Calculated properties

| compound | symmetry | theory | remark | bulk/shear modulus ratio | longitudinal sound velocity v_L [km s⁻¹] | sound velocity v_T (shear mode) [km s⁻¹] | average elastic wave velocity v_m [km s⁻¹] | Debye temp. [K] | amorphous limit of the lattice thermal conductivity [W m-1 K-1] |
|---|---|---|---|---|---|---|---|---|---|
| InGaS3 | Cmc21 | r2SCAN+rVV10 | - | 2.18 | 3.92 | 2.09 | 2.34 | 247 | 0.57 |
| Nb6VPd | I4/mmm | r2SCAN | metallic, and in good metals electrons carry most of the heat | 3.59 | 5.23 | 2.36 | 2.66 | 307 | 0.83 |